First-principles data

O(2×1)/W(110) with threefold-hollow adsorption at θ_O = 0.5, S atom (in C2H5S; bonded to C, and to 3 W of the surface) of reacted EtSH (split into C2H5S (on W) and H (on W)), surface concentration Γ = 0.88 nm⁻² by r²SCAN on r²SCAN+rVV10 geometries (remark: other products may be lower) -> ground-state q_Bader(S) -0.54 e, QTAIM charge of S in the presence of the core hole, including the hole's charge -0.44 e, adsorbate's uptake of Bader electrons in response to core ionisation (overstates the charge transfer) 0.76
ZB indium(III) phosphide, substitutional S impurity at the P site paired with a substitutional C impurity at the P site (S_P–C_P), charge 0, atom: S with 4 In at 2.63 to 2.75 Å, part of the defect by r²SCAN -> S Bader charge q (ground state) -0.89 e